At the r2SCAN level, paratellurite (O₂Te) (uniaxially strained by +2.4% along [100]) shows an E(ε) − E(0) of 0.351 meV atom⁻¹ and a uniaxial stress σ (positive in tension) of 0.382 GPa.